amorphous ternary oxide containing gallium and zinc in a mole ratio of 2 to 1, 48 Ga atoms, pristine, quenched model 6 by r²SCAN with semicore states (remark: such values missed their lab check; a learned potential made the glass) => average magnitude of the ⁷¹Ga quadrupole coupling constant C_Q over all Ga atoms 18.0 MHz, average absolute ⁷¹Ga NQCC (C_Q) across the 39 sites bonded to 4 O atoms 18.7 MHz, average absolute ⁷¹Ga NQCC (C_Q) across the 8 sites bonded to 5 O atoms 13.8 MHz
amorphous Ga2O3, defect-free by HSE06 on r²SCAN geometries (remark: such values missed their lab check; a learned potential made the glass) => mean size of the quadrupole coupling C_Q of ⁷¹Ga, highest of 8 quenched samples 17.8 MHz, 1σ variation of the mean ⁷¹Ga C_Q magnitude across 8 quenched samples 0.5 MHz
amorphous phase of In-Ga-Zn-O with 1:2:1 cation stoichiometry, 36 Ga atoms, pristine, quenched model 7 by LAK on r²SCAN geometries (remark: such values missed their lab check; a learned potential made the glass) => average magnitude of the ⁷¹Ga quadrupole coupling constant C_Q over all Ga atoms 15.6 MHz, average absolute ⁷¹Ga NQCC (C_Q) across the 20 sites bonded to 4 O atoms 15.1 MHz, average absolute ⁷¹Ga NQCC (C_Q) across the 16 sites bonded to 5 O atoms 16.3 MHz
amorphous In-Ga-Zn oxide (In:Ga:Zn = 2:3:1), 36 Ga atoms, defect-free, quenched sample 8 by LAK on r²SCAN geometries (remark: such values missed their lab check; a learned potential made the glass) => average magnitude of the ⁷¹Ga quadrupole coupling constant C_Q over all Ga atoms 16.9 MHz, average absolute ⁷¹Ga NQCC (C_Q) across the 20 sites bonded to 4 O atoms 16.9 MHz, average absolute ⁷¹Ga NQCC (C_Q) across the 16 sites bonded to 5 O atoms 16.9 MHz